Simulation summary

* hexagonal cesium yttrium thallium telluride CsY2TlTe4 in P-6m2, #187: HSE06 theoretical minimum vertical band gap 2.569 eV, harmonic average of the effective mass of holes over crystal directions 0.629 m₀
* tetragonal Hf-Rh-Ru compound Hf5RhRu4 in P4/mmm, #123, under biaxial strain of +1% in the (001) plane: r²SCAN theoretical E_g 0.00 eV
* tetragonal Zn-Y-Pd compound ZnY2Pd3 in P4/mmm, #123, under biaxial strain of -1% in the (001) plane: PET-OMat-S (machine-learned potential) cell volume per atom 19.2 Å³/atom
* MnNiGa4 in P4/mmm: BEEF-vdW cell volume per atom 15.3 Å³/atom
* trigonal As1 Ga3 In3 P5 in P3m1, #156, -1% [1-100] uniaxial strain: r²SCAN lattice parameter along the a axis 4.013 Å, cell parameter along the c axis 19.89 Å, crystal density 4.661 g/cm³, mean nearest-neighbour distance 2.421 Å, smallest first-neighbour distance of phosphorus 2.351 Å, maximum distance from P to its first-shell neighbors 2.555 Å
* cubic Sc-Au-Sn compound ScAu4Sn in F-43m, #216: PBEsol theoretical E_g 0.00 eV
* monoclinic platinum palladium phosphide PtPd3P in C2/m, #12: r²SCAN cell volume per atom 15.1 Å³/atom
* monoclinic yttrium oxide Y5O7 in C2/m, #12: MACE-MPA-0 (machine-learned potential) (remark: without LO-TO splitting) highest phonon wavenumber at q = 0 (without LO–TO splitting) 470 cm^-1